{"compound": "Rb2NaTa3O9", "space_group": "P-3m1", "system": "on the lattice of K2NaTa3O9", "method": "DFT-PBEsol", "G_VRH [GPa]": 130.9, "E_Hill [GPa]": 327.8, "elastic stiffness coefficient c11 [GPa]": 389.5, "elastic stiffness coefficient c12 [GPa]": 122.0, "elastic stiffness coefficient c13 [GPa]": 152.4}
{"compound": "Nb3MoAl4", "space_group": "P-1", "method": "SevenNet-0 (machine-learned potential)", "G_VRH [GPa]": 15.18, "E_Hill [GPa]": 43.64, "highest Γ-point phonon frequency of the simulation cell [cm-1]": 295.4, "total energy with respect to the I4mm-ordered phase [meV/atom]": 1.402, "νH": 0.438, "polycrystalline longitudinal elastic wave velocity vl [km s⁻¹]": 4.757}
{"compound": "hexagonal In3AuRh2Y3", "space_group": "#189", "method": "PET-OMAD-S (machine-learned potential)", "G_VRH [GPa]": 31.82, "E_Hill [GPa]": 85.91, "elastic stiffness coefficient c11 [GPa]": 136.4, "elastic stiffness coefficient c12 [GPa]": 77.00, "elastic stiffness coefficient c13 [GPa]": 82.52, "elastic stiffness coefficient c33 [GPa]": 108.5}
{"compound": "tetragonal CuAg2Sr2O2Se2", "space_group": "#139", "method": "MACE-MPA-0 (machine-learned potential)", "G_VRH [GPa]": 31.44, "E_Hill [GPa]": 80.29, "elastic stiffness coefficient c11 [GPa]": 125.2, "elastic stiffness coefficient c12 [GPa]": 60.32, "elastic stiffness coefficient c13 [GPa]": 37.69, "elastic stiffness coefficient c33 [GPa]": 62.95}
{"compound": "HfTiS2Se2", "space_group": "P2/m", "method": "r2SCAN+D3(BJ)", "G_VRH [GPa]": 26.94, "E_Hill [GPa]": 65.63, "νH": 0.218}
{"compound": "orthorhombic WV2C2", "space_group": "#36", "method": "SevenNet-l3i5 (machine-learned potential)", "G_VRH [GPa]": 78.18, "E_Hill [GPa]": 212.9, "νH": 0.362, "polycrystalline longitudinal elastic wave velocity vl [km s⁻¹]": 6.045, "shear sound speed (polycrystalline) [km s⁻¹]": 2.814, "Debye temperature (elastic) [K]": 431.9}
{"compound": "hexagonal Cd2Ti6P", "space_group": "#189", "method": "PET-OMat-S (machine-learned potential)", "G_VRH [GPa]": 31.94, "E_Hill [GPa]": 86.68, "elastic stiffness coefficient c11 [GPa]": 147.9, "elastic stiffness coefficient c12 [GPa]": 77.07, "elastic stiffness coefficient c13 [GPa]": 86.26, "elastic stiffness coefficient c33 [GPa]": 116.7}
{"compound": "tetragonal InAu2Zr3", "space_group": "#123", "method": "PET-MAD-S 1.6 (machine-learned potential)", "G_VRH [GPa]": 31.99, "E_Hill [GPa]": 86.95, "elastic stiffness coefficient c11 [GPa]": 121.6, "elastic stiffness coefficient c12 [GPa]": 88.79, "elastic stiffness coefficient c13 [GPa]": 92.03, "elastic stiffness coefficient c33 [GPa]": 139.9}
{"compound": "Pu2Pt2Pb", "space_group": "P4/mbm", "method": "PET-OMat-S (machine-learned potential)", "G_VRH [GPa]": 31.17, "E_Hill [GPa]": 84.36, "elastic stiffness coefficient c11 [GPa]": 138.4, "elastic stiffness coefficient c12 [GPa]": 76.31, "elastic stiffness coefficient c13 [GPa]": 79.34, "elastic stiffness coefficient c33 [GPa]": 117.7}
{"compound": "tetragonal W4Ta3Hf", "space_group": "#123", "method": "PET-OMat-S (machine-learned potential)", "G_VRH [GPa]": 54.37, "E_Hill [GPa]": 150.4, "elastic stiffness coefficient c11 [GPa]": 284.6, "elastic stiffness coefficient c12 [GPa]": 186.6, "elastic stiffness coefficient c13 [GPa]": 171.6, "elastic stiffness coefficient c33 [GPa]": 294.8}
{"compound": "tetragonal Al5CoMoTi3", "space_group": "#99", "method": "PET-OMat-S (machine-learned potential)", "G_VRH [GPa]": 62.80, "E_Hill [GPa]": 161.6, "elastic stiffness coefficient c11 [GPa]": 207.8, "elastic stiffness coefficient c12 [GPa]": 71.48, "elastic stiffness coefficient c13 [GPa]": 105.7, "elastic stiffness coefficient c33 [GPa]": 158.0}
{"compound": "tetragonal Al2Ba2O5", "space_group": "#123", "method": "DFT-PBEsol", "G_VRH [GPa]": 77.36, "E_Hill [GPa]": 195.6, "elastic stiffness coefficient c11 [GPa]": 207.3, "elastic stiffness coefficient c12 [GPa]": 150.4, "elastic stiffness coefficient c13 [GPa]": 70.14}
{"compound": "CsInS2", "space_group": "R-3m", "method": "MACE-MPA-0 (machine-learned potential)", "G_VRH [GPa]": 19.74, "E_Hill [GPa]": 51.46, "elastic stiffness coefficient c11 [GPa]": 67.02, "elastic stiffness coefficient c12 [GPa]": 34.58, "elastic stiffness coefficient c13 [GPa]": 24.75, "elastic stiffness coefficient c33 [GPa]": 91.80}
{"compound": "tetragonal Mg4SSe2Te", "space_group": "#121", "method": "PET-OMat-S (machine-learned potential)", "G_VRH [GPa]": 15.10, "E_Hill [GPa]": 40.79, "elastic stiffness coefficient c11 [GPa]": 58.24, "elastic stiffness coefficient c12 [GPa]": 40.38, "elastic stiffness coefficient c13 [GPa]": 39.47, "elastic stiffness coefficient c33 [GPa]": 55.49}
{"compound": "InGaMgO4", "space_group": "R3m", "method": "SevenNet-l3i5 (machine-learned potential)", "G_VRH [GPa]": 55.86, "E_Hill [GPa]": 148.3, "elastic stiffness coefficient c11 [GPa]": 215.8, "elastic stiffness coefficient c12 [GPa]": 115.0, "elastic stiffness coefficient c13 [GPa]": 102.1, "elastic stiffness coefficient c33 [GPa]": 218.7}
{"compound": "tetragonal Ru5HfSi4", "space_group": "#123", "method": "MACE-MPA-0 (machine-learned potential)", "G_VRH [GPa]": 95.81, "E_Hill [GPa]": 254.7, "elastic stiffness coefficient c11 [GPa]": 488.9, "elastic stiffness coefficient c12 [GPa]": 141.6, "elastic stiffness coefficient c13 [GPa]": 164.1, "elastic stiffness coefficient c33 [GPa]": 342.9}
{"compound": "HgZnSeTe", "space_group": "Pmn21", "method": "PET-OMAD-S (machine-learned potential)", "G_VRH [GPa]": 17.32, "E_Hill [GPa]": 46.36, "νH": 0.339, "polycrystalline longitudinal elastic wave velocity vl [km s⁻¹]": 3.176, "shear sound speed (polycrystalline) [km s⁻¹]": 1.569, "Debye temperature (elastic) [K]": 172.9}
{"compound": "hexagonal AuNi3", "space_group": "#194", "system": "keeping the Ni3In lattice", "method": "MACE-MPA-0 (machine-learned potential)", "G_VRH [GPa]": 46.90, "E_Hill [GPa]": 126.2, "elastic stiffness coefficient c11 [GPa]": 185.0, "elastic stiffness coefficient c12 [GPa]": 114.0, "elastic stiffness coefficient c13 [GPa]": 95.31, "elastic stiffness coefficient c33 [GPa]": 254.4}
{"compound": "InGa2Al3As6", "space_group": "R3", "method": "DFT-r2SCAN", "G_VRH [GPa]": 41.78, "E_Hill [GPa]": 105.0, "elastic stiffness coefficient c11 [GPa]": 133.5, "elastic stiffness coefficient c12 [GPa]": 48.40, "elastic stiffness coefficient c13 [GPa]": 32.30}
{"compound": "rhombohedral Pt7Mn", "space_group": "#166", "method": "PET-OMat-S (machine-learned potential)", "G_VRH [GPa]": 57.62, "E_Hill [GPa]": 157.6, "highest Γ-point phonon frequency of the simulation cell [cm-1]": 189.2, "νH": 0.367, "polycrystalline longitudinal elastic wave velocity vl [km s⁻¹]": 3.795, "shear sound speed (polycrystalline) [km s⁻¹]": 1.737}
{"compound": "trigonal Ca2SF2", "space_group": "#164", "method": "DFT-PBEsol", "G_VRH [GPa]": 41.23, "E_Hill [GPa]": 104.0, "elastic stiffness coefficient c11 [GPa]": 115.9, "elastic stiffness coefficient c12 [GPa]": 42.90, "elastic stiffness coefficient c13 [GPa]": 51.75}
{"compound": "tetragonal NiMo4Ti5", "space_group": "#123", "method": "EAM (force field)", "G_VRH [GPa]": 75.08, "E_Hill [GPa]": 194.9, "elastic stiffness coefficient c11 [GPa]": 242.1, "elastic stiffness coefficient c12 [GPa]": 125.9, "elastic stiffness coefficient c13 [GPa]": 125.6, "elastic stiffness coefficient c33 [GPa]": 214.0}
{"compound": "tetragonal W8Al", "space_group": "#139", "method": "MACE-MPA-0 (machine-learned potential)", "G_VRH [GPa]": 112.7, "E_Hill [GPa]": 301.0, "elastic stiffness coefficient c11 [GPa]": 416.1, "elastic stiffness coefficient c12 [GPa]": 236.8, "elastic stiffness coefficient c13 [GPa]": 233.7, "elastic stiffness coefficient c33 [GPa]": 511.2}
{"compound": "trigonal HfPbN2O8", "space_group": "#147", "method": "MACE-MPA-0 (machine-learned potential)", "G_VRH [GPa]": 33.18, "E_Hill [GPa]": 84.59, "elastic stiffness coefficient c11 [GPa]": 123.6, "elastic stiffness coefficient c12 [GPa]": 33.19, "elastic stiffness coefficient c13 [GPa]": 39.59, "elastic stiffness coefficient c33 [GPa]": 94.20}